{"formula": "Fe4CoAl2", "sg": "R-3m", "case": "Fe_Al^{0} center, 28-atom simulation cell", "xc": "HSE06 hybrid DFT", "D(E) averaged from about 0.4 eV below to about 0.4 eV above EF [states/eV per atom]": 0.347, "spin polarization near the Fermi level [%]": -29.71, "net spin magnetisation per cell [μ_B]": 51.2, "maximum atom-resolved spin moment [μ_B]": 3.060}
{"formula": "D022 VAl3", "case": "Rh_V center, substituted fraction x = 1/9", "xc": "r2SCAN meta-GGA", "unit cell dimension a [Å]": 3.760, "length of lattice vector c [Å]": 8.179, "average distance from the dopant site to its 12 nearest neighbors [Å]": 2.742, "relative change in mean atomic volume [%]": 0.069}
{"formula": "rock-salt InN", "sg": "Fm-3m", "case": "F substituting for N, 12.5% F", "xc": "TASK", "calculated E_LUMO − E_HOMO [eV]": 0.000}
{"formula": "Cr2Pd4AgAu", "sg": "I4/mmm", "xc": "DFT (PBEsol)", "volume [Å3/atom]": 15}
{"formula": "Pd3Cu2In", "sg": "Cmmm", "xc": "OFR2", "remark": "doubtful: it includes the strain energy of another functional's geometry", "formation energy [eV per atom]": -0.3}
{"formula": "YInV2O8", "sg": "I-4m2", "xc": "HSE06 hybrid DFT", "calculated energy gap [eV]": 4.2}
{"formula": "Al4CN2O", "sg": "I-42m", "case": "neutral O vacancy, 40-atom cell", "xc": "r2SCAN+D3(BJ)", "calculated maximum gap around the Fermi energy [eV]": 2.242, "calculated E_LUMO − E_HOMO [eV]": 2.242}
{"formula": "Co4Cu", "case": "thin film exposing the (110) face, roughly 12 Å in thickness, a {210} face of the cubic parent, outermost cobalt substituted with nickel", "xc": "DFT (PBEsol)", "mean nearest-neighbor separation [Å]": 2.396, "thickness d from the bottommost to the topmost atom [Å]": 10.65, "shortest interatomic distance between a substituted site and the remainder of the film [Å]": 2.339}
{"formula": "orthorhombic ZnSiN2", "case": "Nb_Si center, substituted fraction x = 1/8", "xc": "BEEF-vdW", "net spin magnetisation per cell [μ_B]": 0.999, "maximum atom-resolved spin moment [μ_B]": 0.687}
{"formula": "SrWO4", "sg": "C2/c", "case": "Si substituting for W, 1 in 4", "xc": "r2SCAN+rVV10", "net spin magnetisation per cell [μ_B]": 2, "maximum atom-resolved spin moment [μ_B]": 0.481}
{"formula": "Be2HgZn3Te6", "sg": "Cm", "case": "Bi substituting for Te (site 6 of 6), 1 in 18", "xc": "r2SCAN meta-GGA", "energy of substitution [eV]": 2.1}
{"formula": "Cu2HgGeSe2Te2", "sg": "C2", "case": "In_Hg center, substituted fraction x = 1/4", "xc": "r2SCAN meta-GGA", "D(E) averaged from about 0.4 eV below to about 0.4 eV above EF [states/eV per atom]": 0.179}
{"formula": "Hf2NiAsP", "sg": "P63/mmc", "case": "(10-10) surface, 6.5 Å film", "xc": "r2SCAN+rVV10", "E_vac − EF [eV]": 4.0}
{"formula": "Cd3HgSe3S", "sg": "Amm2", "xc": "r2SCAN meta-GGA", "bulk modulus B0 [GPa]": 53}
{"formula": "Ag3VSe4", "sg": "P-43m", "case": "Ag_i^{0} center, 32-atom simulation cell", "xc": "HSE06 hybrid DFT", "remark": "doubtful", "calculated maximum gap around the Fermi energy [eV]": 0.566}
{"formula": "Mg2Hf2Zr", "sg": "I4/mmm", "case": "v_Mg^{0} center, 25-atom supercell, elemental reference states", "xc": "PET-MAD-S 1.6 (machine-learned potential)", "E_f [eV]": 1.5}
{"formula": "RbTlC2O6", "sg": "R-3", "case": "Tl_i^{0} center, 30-atom supercell, elemental reference states", "xc": "N12", "remark": "doubtful: it includes the strain energy of another functional's geometry", "E_f [eV]": 1.3}
{"formula": "ZrBr2I2", "sg": "P-1", "case": "Cu_i^{0} center, 30-atom simulation cell", "xc": "r2SCAN+D3(BJ)", "largest atomic shift in the host crystal [Å]": 0.336}
{"formula": "Nb5PdSe8", "sg": "Pm", "case": "dopant pair: middle", "xc": "GFN1-xTB (tight binding)", "remark": "doubtful: it includes the strain energy of another functional's geometry", "defect pairing energy (negative when pairing is favourable) [eV]": 0.603}
{"formula": "Hf4SnS3Se7", "sg": "P3m1", "xc": "PET-OMat-S+D3(BJ) (machine-learned potential)", "VRH shear modulus G [GPa]": 24.88, "polycrystalline Young's modulus (Hill) [GPa]": 61.40, "single-crystal elastic constant C11 [GPa]": 123.7, "single-crystal elastic constant C12 [GPa]": 32.35, "single-crystal elastic constant C13 [GPa]": 10.34, "single-crystal elastic constant C33 [GPa]": 43.85}
{"formula": "Sn2NiF6", "sg": "P-3", "case": "(10-10) facet, film 15.2 angstroms in thickness", "xc": "r2SCAN+rVV10", "magnetic moment [μ_B/atom]": 0.2}
{"formula": "CdHgZnTe3", "sg": "P3m1", "case": "(11-20) facet, film 6.7 angstroms in thickness", "xc": "DFT-LDA", "remark": "doubtful: it includes the strain energy of another functional's geometry", "γ_surf [J m⁻²]": 0.3}
{"formula": "InAlPSb", "sg": "P1", "xc": "HSE06 hybrid DFT", "calculated maximum gap around the Fermi energy [eV]": 0.664, "calculated E_LUMO − E_HOMO [eV]": 0.664}
{"formula": "Zr3Se", "sg": "I-4", "xc": "r2SCAN+D3(BJ)", "volume [Å3/atom]": 20}
{"formula": "YRh4Ga2Al", "sg": "R-3m", "case": "(10-10) facet, film 3.7 angstroms in thickness", "xc": "r2SCAN meta-GGA", "γ_surf [J m⁻²]": 1.8}
{"formula": "TiAu4", "sg": "C2/m", "case": "Sb_Au center, substituted fraction x = 1/24", "xc": "DFT (PBEsol)", "energy of substitution [eV]": 1.5}
{"formula": "La3In5", "sg": "Cmcm", "case": "Ga_In center (site 2 of 3), 10% Ga-doped", "xc": "DFT (PBEsol)", "D(E) averaged from about 0.4 eV below to about 0.4 eV above EF [states/eV per atom]": 0.767}
{"formula": "K2CdSnS4", "sg": "I-42m", "case": "(001) facet, film 6.7 angstroms in thickness", "xc": "r2SCAN meta-GGA", "electron affinity (EA) [eV]": 5.6}
{"formula": "RbTlS", "sg": "P3m1", "case": "(11-20) surface, 6.4 Å film", "xc": "r2SCAN meta-GGA", "calculated energy gap [eV]": 1.8}
{"formula": "BiAlTe3", "sg": "P21/m", "case": "(110) facet, film 11.1 angstroms in thickness", "xc": "DFT (PBEsol)", "γ_surf [J m⁻²]": 0.2}
{"formula": "CuHg2BS4", "sg": "I-4", "case": "(100) surface, 10.9 Å film", "xc": "r2SCAN meta-GGA", "calculated energy gap [eV]": 0.7}
{"formula": "YMoN3", "sg": "C2/c", "case": "(001) facet, film 5.8 angstroms in thickness", "xc": "HISS+SOC", "calculated Eg^dir [eV]": 2.914}